Computed values

Calculations on Hf0.25Zr0.75O2:La (Pca2₁, 12.5% cation-site substitution, 3.12% of O sites vacant for charge balance) (fully relaxed, single Zr21Hf7La4O62 SQS) with r²SCAN+rVV10 (remark: the polar phase is strongly distorted) yield an effective coordination number of O of 3.3 and an average bond length of O of 2.157 Å. Calculations on tetragonal (P42/nmc) Hf0.5Zr0.5O2 with K on 6.25% of the cation sites and compensating vacancies on 4.69% of the O sites (stress-free, one quasi-random Hf15Zr15K2O61 cell) with r²SCAN+rVV10 (remark: the tetragonal cell is distorted, and is tetragonal only on average) yield an effective coordination number of O of 3.4 and an average bond length of O of 2.143 Å. Calculations on polar orthorhombic (Pca21) Hf0.75Zr0.25O2 with Si on 3.12% of the cation sites (stress-free, one quasi-random Hf23Zr8SiO64 cell) with r²SCAN+rVV10 yield an effective coordination number of O of 3.3 and an average bond length of O of 2.109 Å. With r²SCAN+rVV10, we obtain for polar orthorhombic (Pca21) Hf0.5Zr0.5O2 with Ce on 12.5% of the cation sites (clamped to the polar phase's (001) plane at -2% biaxial strain, in its own lowest orientation, one quasi-random Hf14Zr14Ce4O64 cell) an effective coordination number of O of 3.4 and an average bond length of O of 2.150 Å.